DFT results

CdInCl3 in R3m by DD-r2SCANH with spin-orbit coupling → excess of the least direct gap over the band gap by DD-r2SCANH 1.11 eV
rutile ZnF2 in P42/mnm by DD-r2SCANH with spin-orbit coupling → excess of the least direct gap over the band gap by DD-r2SCANH 0.05 eV
ordered Mg3.5Hg0.5Ta2O9 in P3 by DD-r2SCANH with spin-orbit coupling → excess of the least direct gap over the band gap by DD-r2SCANH 0.15 eV
CsCu3O2 in P-3m1 by DD-r2SCANH with spin-orbit coupling → excess of the least direct gap over the band gap by DD-r2SCANH 0.27 eV
TlLaCd2Se4 in P-3m1 by DD-r2SCANH with spin-orbit coupling → excess of the least direct gap over the band gap by DD-r2SCANH 0.09 eV
CsBSe2 in C2/c by DD-r2SCANH with spin-orbit coupling → excess of the least direct gap over the band gap by DD-r2SCANH 0.24 eV
NaAgO in I4/mmm by DD-r2SCANH with spin-orbit coupling → excess of the least direct gap over the band gap by DD-r2SCANH 0.11 eV
wolframite indium tantalate by DD-r2SCANH with spin-orbit coupling → excess of the least direct gap over the band gap by DD-r2SCANH 0.19 eV
NaScZr2N4 in R-3m by DD-r2SCANH with spin-orbit coupling → excess of the least direct gap over the band gap by DD-r2SCANH 0.79 eV
Lu2CI2 in R-3m by DD-r2SCANH with spin-orbit coupling → excess of the least direct gap over the band gap by DD-r2SCANH 0.89 eV
ilmenite sodium antimonate in R-3 by DD-r2SCANH with spin-orbit coupling → excess of the least direct gap over the band gap by DD-r2SCANH 0.15 eV
iodyl fluoride in C2 by DD-r2SCANH with spin-orbit coupling → excess of the least direct gap over the band gap by DD-r2SCANH 0.21 eV